1. an extra N atom in amorphous Ti37Al27C36, in one cell, at the most stable site, with nearby atoms Al 1.92, Al 1.93, Ti 2.13, Ti 2.15, Ti 2.20 Å away, without zero-point energy: PBEsol on rescaled r2SCAN geometries (remark: not checked against measurements; a learned potential made the glass) solution energy at the most stable site (per atom, from N2 gas) -1.72 eV
2. excess chlorine atom in a-MoN, in one cell, at the most stable site, with nearby atoms Mo 2.45, Mo 2.46, Mo 2.52, Mo 2.63, N 2.67, N 2.67 Å away, without zero-point energy: PBEsol on rescaled r2SCAN geometries (remark: not checked against measurements; a most stable site has a host atom moved to another place, and a lower one may have been missed; a learned potential made the glass) solution energy at the most stable site (per atom, from Cl2 gas) -0.43 eV
3. excess nitrogen atom in a-W2N, in one cell, at the most stable site, with nearby atoms W 2.10, W 2.12, W 2.12, W 2.16, W 2.21, W 2.22 Å away, without zero-point energy: PBEsol on rescaled r2SCAN geometries (remark: not checked against measurements; a learned potential made the glass) solution energy at the most stable site (per atom, from N2 gas) -1.83 eV
4. an extra O atom in amorphous W2N, in one cell, at the most stable site, with nearby atoms W 2.00, W 2.06, W 2.10, W 2.11 Å away, without zero-point energy: RPBE on rescaled r2SCAN geometries (remark: not checked against measurements; a cell of the glass isn't fully settled; a learned potential made the glass) solution energy at the most stable site (per atom, from triplet O2 gas) -2.33 eV
5. excess nitrogen atom in a-Ta36Si14N50, mean over cells, without zero-point energy: PBEsol on rescaled r2SCAN geometries (remark: not checked against measurements; the glass itself settled at a site, which makes this unsure; a cell of the glass isn't fully settled; a learned potential made the glass) solution energy at the most stable site (per atom, from N2 gas) -1.68 eV
6. an extra F atom in amorphous W2N, in one cell, at the most stable site, with nearby atoms W 2.15, W 2.19, W 2.37 Å away, without zero-point energy: DFT (r2SCAN) (remark: not checked against measurements; the glass itself settled at a site, which makes this unsure; a learned potential made the glass) solution energy at the most stable site (per atom, from F2 gas) -3.18 eV
7. excess carbon atom in a-Ti42Si8N50, in one cell, at the most stable site, with nearby atoms Si 1.84, Si 1.91, Ti 2.16, Ti 2.28, Ti 2.31, Ti 2.39 Å away, without zero-point energy: DFT (r2SCAN) (remark: not checked against measurements; a learned potential made the glass) solution energy at the most stable site (per atom, from diamond) -1.23 eV
8. excess hydrogen atom in a-Ni50Zr50, in one cell, at the most stable site, with nearby atoms Zr 2.05, Zr 2.09, Zr 2.16, Zr 2.16 Å away, without zero-point energy: DFT (r2SCAN) (remark: this method missed its lab check on diffusion barriers; a learned potential made the glass) solution energy at the most stable site (per atom, from H2 gas) -0.83 eV
9. excess oxygen atom in a-Ru50Ta50, in one cell, at the most stable site, with nearby atoms Ta 2.07, Ta 2.11, Ta 2.12, Ta 2.27, Ta 2.29 Å away, without zero-point energy: PBEsol on rescaled r2SCAN geometries (remark: not checked against measurements; a learned potential made the glass) solution energy at the most stable site (per atom, from triplet O2 gas) -3.31 eV
10. excess hydrogen atom in a-Ti35Si22N43, mean over cells, without zero-point energy: PBEsol on rescaled r2SCAN geometries (remark: not checked against measurements; a learned potential made the glass) solution energy at the most stable site (per atom, from H2 gas) -0.44 eV
11. excess carbon atom in a-Ta36Si14N50, in one cell, at the most stable site, with nearby atoms Si 1.78, Si 1.81, Ta 2.12, Ta 2.12 Å away, without zero-point energy: DFT (r2SCAN) (remark: not checked against measurements; a learned potential made the glass) solution energy at the most stable site (per atom, from diamond) 0.11 eV
12. an extra N atom in amorphous MoN, mean over cells, without zero-point energy: RPBE on rescaled r2SCAN geometries (remark: not checked against measurements; a most stable site has a host atom moved to another place, and a lower one may have been missed; a learned potential made the glass) solution energy at the most stable site (per atom, from N2 gas) -0.12 eV